With PW91, we obtain for Co2NiPtGe2Si2 (Pmm2) (1 + 1 superlattice) (remark: doubtful) a density of states N(E) averaged over approximately EF ± 0.4 eV of 0.473 states/eV per atom and a spin polarization around the Fermi energy of -21.87 %.

With DFT-LDA, we obtain for WHfS2Se2 (P3m1) (SL with (m, n) = (1, 1)) a density of states N(E) averaged over approximately EF ± 0.4 eV of 0.224 states/eV per atom.

With DFT (r2SCAN), we obtain for WTaSe4 (P-6m2) a density of states N(E) averaged over approximately EF ± 0.4 eV of 0.348 states/eV per atom.

Calculations on Fe2CoAu (Pmmm) with DFT (PBE) yield a density of states N(E) averaged over approximately EF ± 0.4 eV of 0.827 states/eV per atom, a spin polarization around the Fermi energy of -56.38 % and a largest local magnetic moment (spin contribution) of 2.706 μ_B.